Calculated properties

crystal & space group & system & functional & remark & result \\
\hline
O$_{12}$Ru$_{2}$Tb$_{3}$Y$_{2}$ & No. 12 & - & DFT-PBEsol & - & spin polarization near E$_{F}$ -72.25 %; maximum spin magnetic moment on a single atom 6.032 Bohr magnetons \\
CuNi (001) & No. 12 & 12.7 Å film & vdW-DF-cx & doubtful & spin polarization near E$_{F}$ -42.20 % \\
Mg2Eu & P63/mmc & (10-10) surface, 5.4 Å film & DFT-PBEsol & - & spin polarization near E$_{F}$ 26.92 %; maximum spin magnetic moment on a single atom 7.070 Bohr magnetons \\
Ag$_{3}$Co$_{2}$CuSn$_{2}$ & No. 166 & - & DFT-PBEsol & doubtful & spin polarization near E$_{F}$ -19.37 %; maximum spin magnetic moment on a single atom 0.317 Bohr magnetons \\
CoCu$_{2}$Ni$_{3}$ (100) & No. 31 & 3.7 Å film & DFT-PBEsol & doubtful & spin polarization near E$_{F}$ -66.12 % \\
Mn4Co3Ni & I4/mmm & (100) surface, 6.0 Å film & r2SCAN+rVV10 & doubtful & spin polarization near E$_{F}$ -10.96 % \\
AlAuCuMn (110) & No. 216 & 4.3 Å film & DFT-PBEsol & doubtful & spin polarization near E$_{F}$ -14.50 % \\
NiPtRh$_{2}$ & No. 123 & - & DFT (r2SCAN) & doubtful: the average over energy may be far from the value at the Fermi level itself, and can even change the other way & spin polarization near E$_{F}$ -34.03 % \\
half-Heusler AuErSn & No. 216 & neutral Li in an interstitial position (Li$_{\mathrm{i}}$), 24-atom cell & DFT-PBEsol & - & spin polarization near E$_{F}$ -85.13 %; net spin magnetic moment per cell 21.21 Bohr magnetons; maximum spin magnetic moment on a single atom 2.584 Bohr magnetons \\
Cu$_{3}$O$_{6}$Ru & No. 148 & Rh-for-Ru substitution (Rh$_{\mathrm{Ru}}$) (site 1 of 2), 1 in 4 & DFT (r2SCAN) & doubtful: the cells may be in different spin or electronic states, so their differences needn't come from the stated change & spin polarization near E$_{F}$ 39.33 %; net spin magnetic moment per cell 5 Bohr magnetons; maximum spin magnetic moment on a single atom 1.227 Bohr magnetons \\
FeCoAs4 & P2/m & neutral As vacancy (next to 1 As, 2 Co and 1 Fe), 24-atom cell & DFT (r2SCAN) & - & spin polarization near E$_{F}$ 6.14 %; net spin magnetic moment per cell 3.009 Bohr magnetons; maximum spin magnetic moment on a single atom 2.084 Bohr magnetons \\
Co$_{4}$CuGa$_{5}$ (110) & No. 123 & 4.0 Å film & DFT-PBEsol & doubtful & spin polarization near E$_{F}$ -67.80 % \\
Ti2CrIr & No. 123 & Pt_Ir, 1/8 substitution & r2SCAN+rVV10 & - & spin polarization near E$_{F}$ -64.33 %; maximum spin magnetic moment on a single atom 1.616 Bohr magnetons \\
F$_{6}$MgV & No. 148 & neutral antisite vanadium on the Mg sublattice, 32-atom cell & DFT (r2SCAN) & - & spin polarization near E$_{F}$ 100 %; net spin magnetic moment per cell 7 Bohr magnetons; maximum spin magnetic moment on a single atom 1.566 Bohr magnetons \\
Fe$_{2}$O$_{9}$Sr$_{3}$Ti & No. 164 & neutral O vacancy (V$_{\mathrm{O}}$) (next to 1 Fe and 1 Ti), 45-atom cell & DFT (r2SCAN) & doubtful & spin polarization near E$_{F}$ -10.17 % \\
TiV3O6 & R3m & Co substituting for V (site 1 of 3), 1 in 9 & DFT (r2SCAN) & - & spin polarization near E$_{F}$ -1.90 %; net spin magnetic moment per cell 7.024 Bohr magnetons; maximum spin magnetic moment on a single atom 2.102 Bohr magnetons \\
NiPd$_{5}$ (10$\bar{1}$0) & No. 155 & 6.7 Å film & GAM & doubtful & spin polarization near E$_{F}$ -78.53 % \\
InNiSe$_{3}$Zr & No. 63 & Mn-for-Ni substitution (Mn$_{\mathrm{Ni}}$), 1 in 6 & DFT (r2SCAN) & doubtful & spin polarization near E$_{F}$ 12.05 %; net spin magnetic moment per cell 5.041 Bohr magnetons; maximum spin magnetic moment on a single atom 4.076 Bohr magnetons \\
Bi$_{2}$NTi$_{6}$ & - & slab cut parallel to the (0001) plane, about 14 Å thick (on the ordered crystal's own axes), with Sb for the outermost Bi & DFT (r2SCAN) & - & spin polarization near E$_{F}$ 7.39 %; maximum spin magnetic moment on a single atom 0.902 Bohr magnetons \\
copper aluminate spinel & - & Ir-for-Al substitution (Ir$_{\mathrm{Al}}$), 6.25% Ir & DFT (r2SCAN) & - & spin polarization near E$_{F}$ -90.99 %; net spin magnetic moment per cell 8 Bohr magnetons; maximum spin magnetic moment on a single atom 0.645 Bohr magnetons \\
CeNi2Ge2 & I4/mmm & - & DFT-PBEsol & - & spin polarization near E$_{F}$ 13.29 %; maximum spin magnetic moment on a single atom 0.183 Bohr magnetons \\
MnPt$_{3}$ (0001) & No. 194 & 6.7 Å film & DFT-PBEsol & doubtful & spin polarization near E$_{F}$ -0.78 % \\
Fe2Ga2S5 & - & Al substituting for Fe in a sheet, 1 in 8 & DFT (r2SCAN) & not the ground state & spin polarization near E$_{F}$ -93.43 %; net spin magnetic moment per cell 27 Bohr magnetons; maximum spin magnetic moment on a single atom 3.476 Bohr magnetons \\
CFe$_{2}$Ga$_{2}$Y & No. 123 & neutral antisite C on the Ga sublattice (C$_{\mathrm{Ga}}$), 24-atom cell & MGGAC & - & spin polarization near E$_{F}$ 3.84 %; maximum spin magnetic moment on a single atom 2.055 Bohr magnetons \\
AuMg$_{7}$ & No. 225 & Mn-for-Mg substitution (Mn$_{\mathrm{Mg}}$) (next to 12 Mg), 1 in 56 & DFT-PBEsol & - & spin polarization near E$_{F}$ -0.74 %; maximum spin magnetic moment on a single atom 3.441 Bohr magnetons \\
Co$_{2}$NiPd & No. 156 & Cu-for-Pd substitution (Cu$_{\mathrm{Pd}}$) (next to 3 Co and 9 Pd), 25% Cu & DFT-PBEsol & - & spin polarization near E$_{F}$ -60.48 %; net spin magnetic moment per cell 16.58 Bohr magnetons; maximum spin magnetic moment on a single atom 1.818 Bohr magnetons \\
AuCu3-type TbTl$_{3}$ (111) & - & 5.4 Å film & DFT (r2SCAN) & not the ground state & spin polarization near E$_{F}$ -49.16 %; maximum spin magnetic moment on a single atom 5.821 Bohr magnetons \\
In$_{2}$NiPd$_{9}$ & No. 123 & Ag-for-Pd substitution (Ag$_{\mathrm{Pd}}$) (site 3 of 4), 1 in 18 & DFT (r2SCAN) & doubtful & spin polarization near E$_{F}$ -27.80 %; net spin magnetic moment per cell 3.968 Bohr magnetons; maximum spin magnetic moment on a single atom 1.012 Bohr magnetons \\
AuCu3-type Sn$_{3}$U (111) & - & 10.5 Å film & hybrid DFT (HSE06) & not the ground state; doubtful & spin polarization near E$_{F}$ -7.29 %; maximum spin magnetic moment on a single atom 2.495 Bohr magnetons \\
NiScTi & No. 189 & vanadium-for-Ti substitution, 1 in 9 & hybrid DFT (HSE06) & - & spin polarization near E$_{F}$ 4.38 %; net spin magnetic moment per cell 0.597 Bohr magnetons; maximum spin magnetic moment on a single atom 1.945 Bohr magnetons \\
CoFe$_{2}$NiPt$_{2}$ (110) & No. 99 & 5.6 Å film & hybrid DFT (HSE06) & doubtful & spin polarization near E$_{F}$ -40.90 % \\
CoHfSi$_{2}$Zr & No. 12 & neutral antisite Co on the Hf sublattice (Co$_{\mathrm{Hf}}$), 30-atom cell & hybrid DFT (HSE06) & - & spin polarization near E$_{F}$ 0.18 %; net spin magnetic moment per cell 7.946 Bohr magnetons; maximum spin magnetic moment on a single atom 1.930 Bohr magnetons \\